DFT results

* HgInGaTe4 (#82): PET-OMat-S (machine-learned potential) bulk modulus 23 GPa
* Zr3C2N (#139): PET-OMAD-S (machine-learned potential) bulk modulus 225 GPa
* HfLu2Au (#123): PBEsol bulk modulus 87 GPa
* Au6Bi3Te2Se (#8): PBEsol bulk modulus 82 GPa
* TiAg2Al (#225): PBEsol bulk modulus 130 GPa
* Hf3NbC4 (#65): HSE06 bulk modulus 269 GPa
* Ti3ZnC (P63/mmc): PET-OMat-S (machine-learned potential) bulk modulus 115 GPa
* quartz (silica) (#154): PBEsol bulk modulus 30 GPa [experiment: bulk modulus = 39 GPa (quartz, 298 K)]
* GaAl4As4Sb (#44): PBEsol bulk modulus 67 GPa
* Ba3SiO5 (P-43m): MACE-MPA-0+D3(BJ) (machine-learned potential) bulk modulus 74 GPa
* Ti2MnVPt4 (#65): PBEsol (remark: doubtful) bulk modulus 223 GPa
* KSnH (#40): LDA bulk modulus 19 GPa
* Co2NiAl3 (C2/m): BEEF-vdW bulk modulus 154 GPa
* Cs3NaMoWO8 (#156): PBEsol bulk modulus 26 GPa
* Cs3F2Cl (#164): WC bulk modulus 22 GPa
* NaYSeTe (R3m): PET-MAD-S 1.6+D3(BJ) (machine-learned potential) bulk modulus 37 GPa
* La4InAgS8 (F-43m): PBEsol bulk modulus 56 GPa
* Si3Ge3N8 (#166): HISS+SOC bulk modulus 319 GPa
* MgScAu2Si2 (P-6m2): HSE06 bulk modulus 110 GPa
* CoPt3 (#139): EAM (force field) bulk modulus 286 GPa
* Pb3TeO4I2 (#38): PBEsol bulk modulus 45 GPa
* Ti3VGa2N2 (P3m1): MACE-MPA-0 (machine-learned potential) bulk modulus 147 GPa
* Ta2Nb2Co4SiGe3 (#121): PET-OMat-S (machine-learned potential) bulk modulus 188 GPa
* TaRuAgCu (#47): PBEsol bulk modulus 210 GPa
* Ti3VC2N2 (P4mm): PET-OMAD-S (machine-learned potential) bulk modulus 267 GPa
* Al4NP3 (#115): SevenNet-l3i5+D3(BJ) (machine-learned potential) bulk modulus 98 GPa
* SnBi4S7 (#164): LDA bulk modulus 50 GPa
* LuAu4 (#139): r2SCAN bulk modulus 124 GPa
* Ba3LaO4 (#139): MACE-MPA-0 (machine-learned potential) bulk modulus 61 GPa
* CdHg2Zn2Te5 (#44): PET-OMAD-S (machine-learned potential) bulk modulus 43 GPa
* K2CaPbO4 (#10): SevenNet-l3i5 (machine-learned potential) bulk modulus 66 GPa
* BeCd4SSe4 (#160): HSE06 bulk modulus 55 GPa